Crystal & Case & Functional & Remark & Result \\
\hline
free-standing (111) slab of polar orthorhombic (Pca21) HfO$_2$ with 3 cation layers & c as the polar axis, unpassivated & r2SCAN+rVV10 & not checked against measurements & average M–O_2c bond length on the positive polar face 2.04 Å; average Bader charge of 2-fold coordinated O on the positive polar surface -1.30 e; average M–O_3c bond length on the positive polar face 2.14 Å; average Bader charge of 3-fold coordinated O on the positive polar surface -1.34 e; average M–O_4c bond length on the positive polar face 2.17 Å; average Bader charge of 4-fold coordinated O on the positive polar surface -1.34 e \\
a free-standing (100) film of 8 cation layers cut from polar orthorhombic (Pca21) ZrO2 & polar axis c, in-plane lattice relaxed, with areas as cut, bare & r2SCAN+rVV10 & not checked against measurements; the film left that phase as it relaxed, and what it became depends on the search & mean cation–O bond length for 2-coordinate O at the surface 1.99 Å; mean net Bader charge of surface O coordinated to 2 metal atoms -1.25 e; mean cation–O bond length for 4-coordinate O at the surface 2.23 Å; mean net Bader charge of surface O coordinated to 4 metal atoms -1.37 e \\
(110)-cut slab of alpha-PbO$_2$-type TiO$_2$ (Pbcn) with 5 cationic layers and vacuum on both sides & Miller indices referred to a 4.5 × 5.5 × 4.9 Å cell, clean surface & r2SCAN+rVV10 & not checked against measurements & mean cation–O bond length for 2-coordinate O at the surface 1.84 Å; mean net Bader charge of surface O coordinated to 2 metal atoms -1.03 e; mean cation–O bond length for 3-coordinate O at the surface 1.96 Å; mean net Bader charge of surface O coordinated to 3 metal atoms -1.21 e \\
free-standing (101) slab of polar orthorhombic (Pca21) Hf$_{0.5}$Zr$_{0.5}$O$_2$ with 12 cation layers & polar axis: c, ordering: alternate Hf/Zr planes, supercell: 1×2, O²⁻ transferred from negative to positive face: 1 per 74 Å² & r2SCAN+rVV10 & not checked against measurements & average M–O_2c bond length on the positive polar face 2.00 Å; average Bader charge of 2-fold coordinated O on the positive polar surface -1.26 e; average M–O_3c bond length on the positive polar face 2.12 Å; average Bader charge of 3-fold coordinated O on the positive polar surface -1.32 e \\
10-cation-layer free-standing (010) slab of C2/m θ-Al$_2$O$_3$ & Miller indices referred to a 11.8 × 2.9 × 5.6 Å cell, clean surface & r2SCAN+rVV10 & not checked against measurements & mean cation–O bond length for 2-coordinate O at the surface 1.70 Å; mean net Bader charge of surface O coordinated to 2 metal atoms -1.63 e; mean cation–O bond length for 3-coordinate O at the surface 1.85 Å; mean net Bader charge of surface O coordinated to 3 metal atoms -1.66 e; mean cation–O bond length for 4-coordinate O at the surface 1.97 Å; mean net Bader charge of surface O coordinated to 4 metal atoms -1.70 e \\